{"compound": "substitutional As on Si site 1 (3 Ge and 1 Si neighbors) in layer 1 of the a-Ti0.50(Si,Ge)0.50/Si0.5Ge0.5 interface (sample 15)", "method": "PET-MAD (a learned potential, unrelaxed)", "impurity segregation energy from the bulk [eV]": -0.367}
{"compound": "O hopping along Si⁰-Si³⁺-BH(for O) at a Si(111)/SiO2 interface, model E (entry 50: Si-Si 2.34 Å, Si-O-Si 136°) at -1.5% strain with charge +1", "method": "PET-MAD (a learned potential)", "site energy difference (final site minus initial site) [eV]": -1.19, "diffusion barrier [eV]": 1.70}
{"compound": "Rh Σ19(331) grain boundary", "method": "PET-MAD (a learned potential)", "GB energy [J/m^2]": 1.21, "GB expansion eGB [Å]": 0.267}
{"compound": "B in a void of the film (site 1, with 2 Ti as neighbours) at a contact of amorphous Ti0.50Si0.50 on Si, sample 23", "method": "PET-MAD (a learned potential, unrelaxed)", "impurity segregation energy from the bulk [eV]": 0.427}
{"compound": "Be jump along O-Ge-O, with Ge replacing Si⁴⁺, at a +1.9%-strained Si(110)/SiO2 interface (model B, around site 8, ∠Si-O-Si = 129° and 139°)", "method": "DFT-HSE06", "site energy difference (final site minus initial site) [eV]": -0.0238, "diffusion barrier [eV]": 0.96}
{"compound": "substitutional Sb on Si site 6 of plane 4, with 4 Si nearest neighbors, in wide sample 6 of an amorphous Ti0.50Si0.50 contact to Si", "method": "HSE06 + SOC", "impurity segregation energy from the bulk [eV]": -0.592, "change in electron barrier height (ΔΦB,n) [eV]": -0.428}
{"compound": "C hopping along NH(for O)-Ge(for Si⁴⁺)-NH(for O) at a Si(001)/SiO2 interface, model A (around 4: Si-O-Si 126° and 162°) at -6.0% strain", "method": "PET-MAD (a learned potential)", "site energy difference (final site minus initial site) [eV]": 0.805, "diffusion barrier [eV]": 2.52}
{"compound": "a-Ti0.50Ge0.50/Ge contact sample 1 with interstitial B in the film (site 2, neighbors: 1 Ti, 2 Ge)", "method": "PET-MAD (a learned potential, unrelaxed)", "impurity segregation energy from the bulk [eV]": 1.24}
{"compound": "B hopping along Si³⁺-O-Ge(for Si⁴⁺) at a Si(110)/SiO2 interface, model E (across 2: Si-O-Si 121°)", "method": "HSE06 (VASP, on a learned potential's structure)", "ΔEf referenced to the same atom in the Si crystal [eV]": 3.18, "site energy difference (final site minus initial site) [eV]": -1.24}
{"compound": "a-Mo0.33Si0.67/Si contact sample 3 with interstitial Al in the film (site 2, neighbors: 1 Mo, 5 Si)", "method": "a tunnelling model on HSE06 (VASP, unrelaxed)", "log₁₀ of contact resistivity ρc in Ω-cm²": -8.33}
{"compound": "Si-site selenium within amorphous Ti0.50(Si,Ge)0.50 contacting Si0.5Ge0.5 (site 6 of wide sample 10, neighbouring atoms: 4 Ti, 2 Si)", "method": "r2SCAN (VASP, relaxed)", "impurity segregation energy from the bulk [eV]": -2.14, "change in electron barrier height (ΔΦB,n) [eV]": 0.00678, "ΔV (doped − undoped) [Å³]": -2.18}
{"compound": "P for Ge in plane 4 (site 3, with 1 Ge and 3 Si as neighbours) at a contact of amorphous Ti0.50(Si,Ge)0.50 on Si0.5Ge0.5, sample 6", "method": "DFT-r2SCAN", "ΔV (doped − undoped) [Å³]": -3.02, "E_res after dopant removal [eV]": 0.0016, "unsigned residual change in volume following dopant removal [Å³]": 0.23}
{"compound": "Si hopping along O-Si⁴⁺-O at a Si(001)/SiO2 interface, model A (around 32: Si-O-Si 167° and 165°) at +0.7% strain", "method": "PET-MAD (a learned potential)", "site energy difference (final site minus initial site) [eV]": 0.268, "diffusion barrier [eV]": 0.647}
{"compound": "Σ3(111) grain boundary in Mo with C at interstitial site 2", "method": "PET-MAD (a learned potential)", "per-defect segregation energy [eV]": -1.60, "GB energy [J/m^2]": 0.307, "GB expansion eGB [Å]": 0.363}
{"compound": "substitutional As on Si site 1 of plane 4, with 4 Si nearest neighbors, in wide sample 8 of an amorphous Ti0.50Si0.50 contact to Si", "method": "r2SCAN (VASP, relaxed)", "impurity segregation energy from the bulk [eV]": -0.639, "change in electron barrier height (ΔΦB,n) [eV]": -0.221, "ΔV (doped − undoped) [Å³]": 1.28}
{"compound": "a Σ17(410) grain boundary in Cu with O in hole 1 and O in hole 2", "method": "PET-MAD (a learned potential)", "per-defect segregation energy [eV]": -1.14, "GB energy [J/m^2]": -0.43, "GB expansion eGB [Å]": 0.817}
{"compound": "H hopping along O-Si⁴⁺-O in amorphous SiO2, model A (around 40: Si-O-Si 128° and 128°) with charge +1", "method": "DFT-HSE06", "formation energy referenced to the atom in crystalline Si and the host in the same charge state [eV]": -5.29, "site energy difference (final site minus initial site) [eV]": 0.566, "diffusion barrier [eV]": 1.91}
{"compound": "oxygen on Re(0001) at -2% strain", "method": "the mean of r2SCAN and BEEF-vdW", "ΔE_ads(O, θ = 1/4 ML) [eV]": -3.41, "differential O adsorption energy from 1/4 to 1/2 ML [eV]": -3.29, "Δφ(θ = 1/4 ML) [eV]": 0.10, "perpendicular O vibrational frequency at 1/4 ML [cm⁻¹]": 559, "E(swapped) − E(unswapped) for the top two layers under oxygen [eV atom⁻¹]": 0.00}
{"compound": "(10-13) grain boundary in ruthenium with carbon filling interstices 1 and 3 and sulfur replacing the host atom at the crowded site", "method": "PET-MAD (a learned potential)", "per-defect segregation energy [eV]": -0.392, "GB energy [J/m^2]": -0.223, "GB expansion eGB [Å]": 1.21}
{"compound": "oxidative addition of the H3Si–OH bond to InCl", "method": "OrbMol (a learned potential, on PBE0 structures)", "BE of the complex [kJ mol⁻¹]": 40.48, "energy of the insertion transition state relative to the free reactants [kJ mol⁻¹]": 171.37, "energy of reaction [kJ mol⁻¹]": 86.18}
{"compound": "oxygen diffusion step across site 21 (Si–O–Si = 130°) of amorphous SiO2 network model G, following Si(IV)–NH–Si(IV) with NH on the O site", "method": "DFT-HSE06", "ΔEf referenced to the same atom in the Si crystal [eV]": 2.58, "diffusion barrier [eV]": 1.36}
{"compound": "Al-for-Si substitution in layer 1 of a-Ti0.33Si0.67/Si interface sample 3 (site 2, NN: 1 Ti + 4 Si)", "method": "PET-MAD (a learned potential, unrelaxed)", "impurity segregation energy from the bulk [eV]": -0.438}
{"compound": "O/Ru(1 ML)/Pt(111) (30 L O2 dosed at 400 K)", "method": "r2SCAN (VASP)", "adsorption energy E_ads of the final O adatoms [eV]": -2.77, "⟨E_ads(O)⟩ [eV]": -3.04}
{"compound": "Cu Σ5(210) GB with a vacancy at its large-volume site (2× supercell)", "method": "PET-MAD (a learned potential)", "per-defect segregation energy [eV]": 0.149, "GB energy [J/m^2]": 1.72, "GB expansion eGB [Å]": 0.689}
{"compound": "a Σ13(510) grain boundary in Cu with C in hole 3 and C for its roomy atom", "method": "PET-MAD (a learned potential)", "per-defect segregation energy [eV]": -1.04, "GB energy [J/m^2]": -0.0968, "GB expansion eGB [Å]": 0.845}
{"compound": "a (11-23) grain boundary in Ru with S in hole 2", "method": "DFT-r2SCAN", "per-defect segregation energy [eV]": -2.34, "GB energy [J/m^2]": 0.51, "GB expansion eGB [Å]": 0.610, "specific resistance AR [fΩ m²]": 0.7113}
{"compound": "Ge-site B impurity in an a-Ti0.33(Si,Ge)0.67 film contacting Si0.5Ge0.5 (site 1 of sample 2, coordination shell of 1 Ti and 4 Ge)", "method": "DFT-r2SCAN", "ΔV (doped − undoped) [Å³]": -9.99, "E_res after dopant removal [eV]": -0.00038, "unsigned residual change in volume following dopant removal [Å³]": 0.10}
{"compound": "a-Ti0.50Si0.50/Si contact with Si-site In in the film (wide sample #10, site #10, neighbors 4 × Ti, 3 × Si)", "method": "r2SCAN (VASP, relaxed)", "impurity segregation energy from the bulk [eV]": -1.66, "change in electron barrier height (ΔΦB,n) [eV]": -0.0197, "ΔV (doped − undoped) [Å³]": 10.4}
{"compound": "oxidative addition of the H3Si–SiH3 bond to Al(OH)", "method": "CCSD(T) (PySCF, basis: jun-cc-pV(T+d)Z)", "energy of the insertion transition state relative to the free reactants [kJ mol⁻¹]": 146.25, "energy of reaction [kJ mol⁻¹]": -61.99, "singlet-to-triplet excitation energy of the inserting species [kJ mol⁻¹]": 290.40}
{"compound": "(210) symmetrical tilt boundary (Σ = 5) in cobalt", "method": "PET-MAD (a learned potential)", "GB energy [J/m^2]": 1.50, "GB expansion eGB [Å]": 0.275}
{"compound": "Mo Σ3(112) with substitutional S at one expanded and one compressed GB site in a cell of 3 times the boundary area", "method": "LDA (SIESTA, on a learned potential's structure, single-ζ)", "specific resistance AR [fΩ m²]": 0.9825}
{"compound": "oxidative addition of the H3C–GeH3 bond to CHF", "method": "CCSD(T) at the basis limit", "energy of the insertion transition state relative to the free reactants [kJ mol⁻¹]": 46.60, "energy of reaction [kJ mol⁻¹]": -330.83, "singlet-to-triplet excitation energy of the inserting species [kJ mol⁻¹]": 66.52}